First-principles data

Within transition-state theory on optB88-vdW//r²SCAN+rVV10, the reaction O-H* + SiH4 → O-SiH3* + H2 on methyl-terminated amorphous SiO2 with residual OH (2.8 Si-CH3 and 1.4 OH per nm²), a model of SiOCH (1.45 nm² periodic slab, gas held at 10 Pa) (remark: r2SCAN+rVV10 missed its lab check on sticking probabilities; one patch of a glass that a learned potential made; the slab may have a lower form) is found to have an Arrhenius activation energy of the surface reaction starting from the adsorbed state at 250 °C of 1.62 eV, a common logarithm of the forward reaction rate coefficient (per second, from the adsorbed state) at 250 °C of -4.2, a log10 of the rate constant of the reverse reaction in s⁻¹ at 250 °C of -13.3 and a log10 γ (γ = reaction probability per collision) at 250 °C of -15.0.